Q: What does HSE06 give for interstitial H near the interface of SiO2 with the polar 4H-SiC faces, (0001) and (000-1) (1.2 Å into the amorphous SiO2 from interface 1, the Si face, (0001), of 4H-SiC against SiO2, bonded to 1 C at charge +2, bonded to 1 Si at charge -1) (remark: one site in one model; one charge is only metastable; includes a wider rearrangement of the stack; this method missed its lab check)?
A: The (+2/+1) charge transition level above the VBM of 4H-SiC is -0.37 eV, the (+2/+1) level below EC of 4H-SiC is 3.51 eV, the +2/+1 trap level above the valence band edge of amorphous SiO2 is 1.86 eV and the Ec − E(+2/+1), amorphous SiO2 is 5.61 eV.